DFT results

Formula  Case  Theory  Remark  Result
O vacancy with added 2 H near the interface of amorphous Al2O3 on ZnO(11-20)  0.5 Å from interface 1 on the amorphous Al₂O₃ side  HSE06 hybrid DFT  one site in one model; this method missed its lab check  a_iso (1H, atom with the most spin, q = +1) 920.8 MHz
interstitial H near the Al₂SiO₅/GaN(0001) interface  in a-Al₂SiO₅, 2.8 Å from interface 2 with the N face (000-1) of GaN, relaxed with 1 O bond(s) at charge +1 and 1 Al bond(s) at charge -1  HSE06 hybrid DFT  one site in one model; this method missed its lab check  a_iso (1H, atom with the most spin, q = 0) 1436.7 MHz